{"formula": "FeNiSi₂", "sg": "P2₁", "case": "(001) in-plane biaxial strain of -4.5%, no out-of-plane cell relaxation", "xc": "DFT-LDA", "energy relative to the unstrained cell [meV/atom]": 86.50, "mean in-plane stress, positive in tension [GPa]": -32.96}
{"formula": "Hf₂PtZn", "sg": "P4mm", "xc": "revPBE", "formation energy [eV per atom]": -0.6}
{"formula": "AuSi₃Sr", "sg": "I4mm", "case": "+0.75% (001) biaxial strain", "xc": "PET-OMAD-S (machine-learned potential)", "energy relative to the unstrained cell [meV/atom]": 0.618, "mean in-plane stress, positive in tension [GPa]": 0.718}
{"formula": "Mg₅O₆Zn", "sg": "C2/m", "xc": "PBE0", "calculated band gap [eV]": 5.9}
{"formula": "HfMoSe₂Te₂", "case": "sheet", "xc": "AM05", "formation energy [eV per atom]": -0.6}
{"formula": "MoSi₆W₂", "sg": "C222", "case": "+1.2% (100) biaxial strain", "xc": "GGA-PBE", "calculated band gap [eV]": 0.0}
{"formula": "LiNaO", "sg": "P6₃/mmc", "xc": "GGA-PBE", "density [g/cm³]": 2.324, "mean distance to the nearest neighbour [Å]": 2.141, "lattice constant a [Å]": 3.335, "lattice constant c [Å]": 6.814, "shortest distance from Li to another atom [Å]": 1.925}
{"formula": "Hf₂O₁₂Si₂SnZr", "sg": "C2", "case": "uniaxially strained by -1% along [010]", "xc": "DFT-LDA", "remark": "doubtful", "hole mass (harmonic mean over directions) [m_e]": 3.485}